{"formula": "Au2Ca3Ge4", "sg": "C2/m", "xc": "r2SCAN", "CIELAB lightness L*": 72, "a*": 1, "colour coordinate b*": 0.00, "chroma in the CIE L*a*b* colour space": 1}
{"formula": "Au4Mg2Y3", "sg": "Amm2", "xc": "r2SCAN", "CIELAB lightness L*": 82, "a*": -4, "colour coordinate b*": 5, "chroma in the CIE L*a*b* colour space": 6}
{"formula": "TiOsSi", "sg": "Ima2", "xc": "r2SCAN", "CIELAB lightness L*": 79, "a*": -1, "colour coordinate b*": -1, "chroma in the CIE L*a*b* colour space": 1}
{"formula": "Al4GaAg3Sr2", "sg": "P-4m2", "xc": "r2SCAN", "CIELAB lightness L*": 85, "a*": -2, "colour coordinate b*": 15, "chroma in the CIE L*a*b* colour space": 15}
{"formula": "Pd3Y2P", "sg": "Fmmm", "xc": "r2SCAN", "CIELAB lightness L*": 79, "a*": 1, "colour coordinate b*": 10, "chroma in the CIE L*a*b* colour space": 10}
{"formula": "Ni9FeV2", "sg": "P4/mmm", "xc": "r2SCAN", "CIELAB lightness L*": 86, "a*": 0.00, "colour coordinate b*": 0.00, "chroma in the CIE L*a*b* colour space": 0.00}
{"formula": "Bi2InCa", "sg": "P4/mmm", "xc": "r²SCAN+rVV10", "CIELAB lightness L*": 88, "a*": 1, "colour coordinate b*": 5, "chroma in the CIE L*a*b* colour space": 5}
{"formula": "BeCeH5", "sg": "Imm2", "xc": "r2SCAN", "CIELAB lightness L*": 54, "a*": 1, "colour coordinate b*": -2, "chroma in the CIE L*a*b* colour space": 3}
{"formula": "Ga4CuNi3Ca2", "sg": "P-4m2", "xc": "r2SCAN", "CIELAB lightness L*": 83, "a*": -3, "colour coordinate b*": 5, "chroma in the CIE L*a*b* colour space": 6}
{"formula": "HfMn2Si2", "sg": "I4/mmm", "xc": "r2SCAN", "CIELAB lightness L*": 77, "a*": -1, "colour coordinate b*": 6, "chroma in the CIE L*a*b* colour space": 6}
{"formula": "Pd4Nb5P4", "sg": "I4/m", "xc": "r2SCAN", "CIELAB lightness L*": 76, "a*": 0.00, "colour coordinate b*": 1, "chroma in the CIE L*a*b* colour space": 1}
{"formula": "In2Cu9Ca", "sg": "R-3m", "xc": "r2SCAN", "CIELAB lightness L*": 86, "a*": 1, "colour coordinate b*": 5, "chroma in the CIE L*a*b* colour space": 5}
{"formula": "IrTiSr", "sg": "P4/nmm", "xc": "r2SCAN", "CIELAB lightness L*": 71, "a*": 7, "colour coordinate b*": 0.00, "chroma in the CIE L*a*b* colour space": 7}
{"formula": "Rh6LaGeAs3", "sg": "P-6m2", "xc": "r2SCAN", "CIELAB lightness L*": 78, "a*": -3, "colour coordinate b*": 1, "chroma in the CIE L*a*b* colour space": 3}
{"formula": "In4Pd2RhCa", "sg": "R-3m", "xc": "r2SCAN", "CIELAB lightness L*": 78, "a*": 2, "colour coordinate b*": 14, "chroma in the CIE L*a*b* colour space": 14}
{"formula": "Au2YBa", "sg": "P4/mmm", "xc": "r2SCAN", "CIELAB lightness L*": 66, "a*": 9, "colour coordinate b*": -7, "chroma in the CIE L*a*b* colour space": 12}
{"formula": "Ga5Zn3Sr2", "sg": "Ibam", "xc": "r2SCAN", "CIELAB lightness L*": 80, "a*": 1, "colour coordinate b*": 1, "chroma in the CIE L*a*b* colour space": 1}
{"formula": "Pd2RhCaB", "sg": "P4/mmm", "xc": "r2SCAN", "CIELAB lightness L*": 82, "a*": -2, "colour coordinate b*": 1, "chroma in the CIE L*a*b* colour space": 3}
{"formula": "ZnCu5P", "sg": "P4/mmm", "xc": "r2SCAN", "CIELAB lightness L*": 79, "a*": 8, "colour coordinate b*": 12, "chroma in the CIE L*a*b* colour space": 15}
{"formula": "V6Ta7", "sg": "R-3m", "xc": "r2SCAN", "CIELAB lightness L*": 82, "a*": 0.00, "colour coordinate b*": 0.00, "chroma in the CIE L*a*b* colour space": 1}
{"formula": "Tc2As3", "sg": "P-1", "xc": "r2SCAN", "CIELAB lightness L*": 73, "a*": 1, "colour coordinate b*": -1, "chroma in the CIE L*a*b* colour space": 1}
{"formula": "GaSr2Si3", "sg": "Pmm2", "xc": "r2SCAN", "CIELAB lightness L*": 60, "a*": 2, "colour coordinate b*": -12, "chroma in the CIE L*a*b* colour space": 12}
{"formula": "BaPt2P2", "sg": "P4/nmm", "xc": "r2SCAN", "CIELAB lightness L*": 73, "a*": -4, "colour coordinate b*": 5, "chroma in the CIE L*a*b* colour space": 6}
{"formula": "MoSc", "sg": "P4/nmm", "xc": "r2SCAN", "CIELAB lightness L*": 78, "a*": 0.00, "colour coordinate b*": 3, "chroma in the CIE L*a*b* colour space": 3}
{"formula": "Al5Au5Ba2", "sg": "Amm2", "xc": "r2SCAN", "CIELAB lightness L*": 79, "a*": 1, "colour coordinate b*": 0.00, "chroma in the CIE L*a*b* colour space": 1}
{"formula": "YAuZn11", "sg": "C2/m", "xc": "r2SCAN", "CIELAB lightness L*": 83, "a*": 2, "colour coordinate b*": -2, "chroma in the CIE L*a*b* colour space": 3}
{"formula": "SnY2LaN", "sg": "P4/mmm", "xc": "r2SCAN", "CIELAB lightness L*": 65, "a*": -1, "colour coordinate b*": -8, "chroma in the CIE L*a*b* colour space": 8}
{"formula": "B2 RhSc", "sg": "Pm-3m", "xc": "r2SCAN", "CIELAB lightness L*": 74, "a*": 8, "colour coordinate b*": 21, "chroma in the CIE L*a*b* colour space": 22}
{"formula": "MgZrZnGa", "sg": "Pmmm", "xc": "r2SCAN", "CIELAB lightness L*": 76, "a*": -2, "colour coordinate b*": 1, "chroma in the CIE L*a*b* colour space": 2}
{"formula": "Mo2BC", "sg": "Cmcm", "xc": "r2SCAN", "CIELAB lightness L*": 83, "a*": 0.00, "colour coordinate b*": 1, "chroma in the CIE L*a*b* colour space": 1}
{"formula": "InRh5Y4", "sg": "P4/mmm", "xc": "r2SCAN", "CIELAB lightness L*": 73, "a*": 3, "colour coordinate b*": 14, "chroma in the CIE L*a*b* colour space": 14}
{"formula": "AlIn4Ag3La2", "sg": "P-4m2", "xc": "r2SCAN", "CIELAB lightness L*": 77, "a*": 0.00, "colour coordinate b*": 2, "chroma in the CIE L*a*b* colour space": 2}